Task: estimate the r²SCAN+rVV10 result for CsAgO(100) (I4/m) on top of Cu2O(111) (Pn-3m).
Answer: work of interfacial separation 0.836 J m⁻², shortest distance across the interface 1.77 Å and interface dipole barrier -2.26 eV

Q: What does r²SCAN+rVV10 give for ZnSe(110) (F-43m) on top of BaZnO2(01-12) (P3121)?
A: The work of interfacial separation is 1.17 J m⁻², the shortest distance across the interface is 1.93 Å and the interface dipole barrier is 1.06 eV.

Q: What does r²SCAN+rVV10 with HSE06 band edges give for R-3c Ba3W2O9(01-12) on I-42d CuGaS2(110)?
A: The valence band step from the substrate to the film is -2.71 eV and the conduction band step from the substrate to the film is 0.0286 eV.

Task: estimate the r²SCAN+rVV10 result for I41/amd YSi2(001) on P-3m1 BaMg2P2(10-11).
Answer: shortest distance across the interface 2.28 Å and interface dipole barrier 1.94 eV

Task: estimate the r²SCAN+rVV10 result for Ti2AlC(0001) (P63/mmc) on top of Al(111) (Fm-3m).
Answer: work of interfacial separation 3.68 J m⁻², shortest distance across the interface 2.63 Å and V_CPD 0.707 eV

Task: estimate the a dielectric-dependent hybrid with spin–orbit coupling result for a KNb0.75Sb0.25O3/BaTiO3 heterostructure (substrate: BaTiO3(001)).
Answer: valence band step from the second layer to the first layer -0.357 eV, calculated bandgap of the first layer 3.18 eV and calculated bandgap of the second layer 3.19 eV

Task: estimate the r²SCAN+rVV10 result for CuAlTe2(110) (I-42d) on top of SiO2(10-11) (P3221), fit 2.
Answer: shortest distance across the interface 1.72 Å

Task: estimate the r²SCAN+rVV10 with HSE06 band edges result for CaF2(111) (Fm-3m) on top of ZrSe2(0001) (P-3m1).
Answer: valence band step from the substrate to the film -3.44 eV and conduction band step from the substrate to the film 5.21 eV

Q: What does r²SCAN+rVV10 give for Al(100) (Fm-3m) on top of CrI3(0001) (R-3) (remark: this method failed a lab check: work of separation)?
A: The work of interfacial separation is 0.304 J m⁻².

Task: estimate the r²SCAN+rVV10 result for Os(0001) (P63/mmc) on top of CdO(100) (Fm-3m).
Answer: shortest distance across the interface 2.27 Å and interface dipole barrier 1.64 eV

Q: What does a fit to the RPA's screening (on r²SCAN's bands) give for CdSc2O4 (Pnma, no. 62)?
A: The screening wavenumber is 1.41 Å⁻¹.

Q: What does r²SCAN+rVV10 give for SnGe7Te8 (R3m, no. 160)?
A: The volume is 27.9 Å³/atom.